First-principles data

## Ir1 Nb5 Ta6 (Immm)
r²SCAN results
mean Bader basin volume (Ta): 17.4 Å³
mean Bader basin volume (Nb): 16.7 Å³
mean Bader basin volume (Ir): 23.0 Å³

## Ho1 Mn2 O5 (Pbam)
r2SCAN+U results
mean Bader basin volume (Ho): 12.5 Å³
mean Bader basin volume (Mn): 7.7 Å³
mean Bader basin volume (O): 11.7 Å³